Simulation summary

compound  space group  theory  result
Ra3CaF8  I4/mmm  r2SCAN meta-GGA  electron effective mass m<sub>n</sub>* (density of states) 0.52 m_e; N<sub>c</sub> at 300 K 9.3e+18 per cm³; gap to the next-higher conduction band 0.87 eV; m<sub>h</sub>* 4.3 m_e; DOS effective mass m*<sub>DOS</sub> (holes) 11 m_e; effective density of states at the valence band edge at 300 K 9.7e+20 per cm³
Sr4BiO7  P21  r2SCAN shifted to the HSE06 gap  refractive index for 589 nm light polarised at an angle of 39° to the a-axis 1.97; refractive index at 589 nm for light polarized along b 2.09; refractive index at 589 nm at 29° to the c axis 2.16
SrAg<sub>2</sub>FeF<sub>8</sub>  P2/m  r2SCAN+U  elastic tensor component C<sub>46</sub> -3.0 GPa
HfFe<sub>6</sub>Ge<sub>6</sub>  Immm  r2SCAN meta-GGA  n(Hf 5d) per atom summed over filled states 3.3; occupied Hf 5d band center relative to the Fermi level -3.18 eV; n(Fe 3d) per atom summed over filled states 6.8; occupied Fe 3d band center relative to the Fermi level -2.95 eV; n(Ge 4s) per atom summed over filled states 1.4; occupied Ge 4s band center relative to the Fermi level -9.46 eV
Ba<sub>2</sub>CrS<sub>3</sub>  Pnma  r2SCAN+rVV10  formation energy -1.9 eV/atom
KSr<sub>3</sub>Br<sub>7</sub>  C2/m  r2SCAN+rVV10 shifted to the HSE06 gap  static refractive index n(0) 1.75; high-frequency dielectric constant 3.05; n(589 nm) 1.78; zero-frequency electronic birefringence Δn(0) 0.023; birefringence value (Δn) at λ = 589 nm 0.026; Abbe value 35
ordered MnBr<sub>0.5</sub>Cl<sub>2.5</sub>  Amm2  r2SCAN+U+rVV10  manganese site moment 3.95 μ_B; bromine site moment -0.15 μ_B
FrCoO<sub>2</sub>  Cmcm  HSE06 hybrid DFT  max. abs. magnetic moment per Co atom (within atomic spheres) 1.71 μ_B